Calculated properties

PET-OMat-S (machine-learned potential) run on ZrCoSi2 (space group Pmn21) finished: modulus of rigidity (Hill average) = 67.82 GPa, Young's modulus (Voigt–Reuss–Hill average) = 177.8 GPa, polycrystalline Poisson's ratio ν (Hill average) = 0.311, longitudinal sound speed in the polycrystalline material = 6.415 km s⁻¹, transverse wave speed cT in a polycrystalline solid = 3.362 km s⁻¹, θD from elastic constants = 461.5 K
MACE-MPA-0 (machine-learned potential) run on ordered Al0.75Ga0.25As (space group P3m1, No. 156) finished: cell volume per atom = 24 Å³ per atom
PBE+D3(BJ) run on NbW3S3Se5 (space group Pm), +2.4% biaxial strain in the (001) plane finished: longest Nb–neighbour distance in the first coordination sphere = 2.604 Å, strain perpendicular to the (001) plane = -0.764 %
r²SCAN run on wurtzite SiGe (space group P63mc) finished: modulus of rigidity (Hill average) = 63.50 GPa, Young's modulus (Voigt–Reuss–Hill average) = 152.9 GPa, ΔE relative to I-4m2 = 21.75 meV atom⁻¹, polycrystalline Poisson's ratio ν (Hill average) = 0.204, empirically estimated Vickers hardness = 9.589 GPa
PBEsol run on ordered Zr0.25Ti0.75O2 (space group P2, No. 3), under 10 GPa pressure finished: lowest ω_opt(Γ) (< 0 if imaginary) = -28.10 1/cm
PW91 run on Ge5Sn7 (space group P3m1, No. 156) finished: heat of formation = 0.1 eV per atom
PBE run on ClHNa2 (space group R-3m, No. 166), ε_biax = +0.5% in the (10-10) plane finished: strain perpendicular to the (10-10) plane = -0.381 %
PBEsol run on ordered Hf0.5Zr0.5C (space group R-3m, No. 166), ε_biax = +2% in the (0001) plane finished: DOS within ~0.2 eV of EF = 0.148 states/eV per atom
RPBE run on Hf2NbO8Ti (space group P2, No. 3) (remark: doubtful: it includes the strain energy of another functional's geometry) finished: heat of formation = -3.0 eV per atom
PET-OMat-S (machine-learned potential) run on ordered ReS0.25Se0.25Te1.5 (space group P3m1, No. 156) (remark: doubtful: it includes the strain energy of another functional's geometry) finished: heat of formation = 0.1 eV per atom
LDA run on TaMo4 (space group Fmmm) finished: DOS within ~0.2 eV of EF = 0.534 states/eV per atom
GFN1-xTB (tight binding) run on CoNi2PtSi4 (space group P21/m, No. 11), ε_biax = -0.8% in the (001) plane (remark: doubtful: it relaxed to a cell whose proportions differ from the given one's by over 8%) finished: ΔE vs. the undeformed cell = 0.970 meV atom⁻¹, mean in-plane stress σ∥ (positive = tensile) = -1.339 GPa
EAM (force field) run on Fe4Ni5Pt (space group P2/m, No. 10) (remark: without LO-TO splitting) finished: top zone-centre optical mode = 302 1/cm
PET-OMat-S (machine-learned potential) run on Mg10PbZn (space group P-62m, No. 189) finished: C44 = 10.61 GPa
r²SCAN run on In5P2As2Sb (space group R3m) (remark: doubtful: it includes the strain energy of another functional's geometry) finished: heat of formation = -0.3 eV per atom
PBE+D3(BJ) run on I4Zr (space group P2/c, No. 13), +2.4% uniaxial deformation along [100], cell otherwise fixed finished: mean NN distance = 2.782 Å, minimum first-shell coordination distance d_min of Zr = 2.716 Å, longest Zr–neighbour distance in the first coordination sphere = 3.032 Å